| Formula | Space group | System | Theory | Remark | Average electron effective mass [mₑ] | observed |
|---|---|---|---|---|---|---|
| tetragonal lead hafnium titanium oxide (Pb<sub>2</sub>HfTiO<sub>6</sub>) | P4mm, #99 | (100) in-plane biaxial strain of +1.5%, no out-of-plane cell relaxation | AM05 | - | 0.49 | - |
| ScInAl2N4 | P2/m | - | GGA-PBE | doubtful | 0.55 | - |
| LiLaHfTiO6 | F-43m | - | GGA-PBEsol | doubtful | 0.60 | - |
| tetragonal lead tin oxide (Pb<sub>2</sub>SnO<sub>4</sub>) | P4<sub>2</sub>/mbc, #135 | under 2 GPa pressure | AM05 | - | 0.29 | - |
| fluorite O<sub>2</sub>Ti | - | - | DFT-LDA | - | 0.63 | O2Ti (anatase, I41/amd): electron mass 1 m_e (single crystal) |
| RbLiF2 | C2/c | +2.4% uniaxial strain along [100] | PBE+D3(BJ) | - | 0.54 | - |
| trigonal magnesium lead zinc telluride (MgPb<sub>2</sub>Zn<sub>5</sub>Te<sub>8</sub>) | P3m1, #156 | - | GGA-PBEsol | - | 0.63 | - |
| In2GeSiO7 | Cm | - | GGA-PBE | - | 0.30 | - |
| orthorhombic tungsten molybdenum oxide (W<sub>2</sub>MoO<sub>9</sub>) | Cmmm, #65 | uniaxial ε_[001] = +1.5%, ε<sub>⊥</sub> = 0 | GGA-PBEsol | doubtful: the gap is so narrow that the bands may be inverted | 0.22 | - |
| orthorhombic strontium zirconium hafnium oxide (Sr<sub>4</sub>ZrHf<sub>3</sub>O<sub>12</sub>) | Pmmm, #47 | under 2 GPa pressure | GGA-PBE | - | 0.49 | - |
| tetragonal ordered Ga<sub>0.8</sub>Al<sub>0.2</sub>As | I-4m2, #119 | - | GGA-PBE | - | 0.03 | - |
| monoclinic cadmium hafnium tin oxide (Cd<sub>4</sub>HfSnO<sub>8</sub>) | P2/m, #10 | - | GGA-PBEsol | - | 0.18 | - |